First-principles data

Within HISS, Rh3AsP in I2_12_12_1 (+2.4% biaxial (100) strain at constant perpendicular cell length) is found to have a theoretical bandgap of 0.00 eV.
Mo2BP in P6_3/mmc (keeping the Ta2BP lattice) was studied in revTPSS, where its DOS near E_F (about ±0.2 eV) equals 0.684 states/eV per atom.
Within r²SCAN+D3(BJ)+SOC, TaNb2S6H3 in Cm (on the lattice of TaNb2Se6H3) is found to have a theoretical E_g (direct) of 1.967 eV.
Cd4PbSeTe4 in R3m was studied in vdW-DF3-opt1 (remark: doubtful: it includes the strain energy of another functional's geometry), where its enthalpy of formation equals -0.35 eV/atom.
Within DFT (PBEsol), InSc4YN6 in P3m1 is found to have a CBM effective mass of 0.33 m0.
Within BLYP, ZnCoSr2O2Se2 in P3m1 (uniaxial strain ∥ [11-20]: -1.5%, transverse dimensions constant) (remark: not the ground state) is found to have a maximum atom-resolved spin moment of 2.426 μB.
Cu2V3 in I4/mmm (under an applied pressure of 3 GPa) was studied in HISS, where its DOS near E_F (about ±0.2 eV) equals 0.476 states/eV per atom.
Within PET-OMat-S (machine-learned potential), HgZnPb2As4 in I-4 is found to have an enthalpy of formation of 0.05 eV/atom.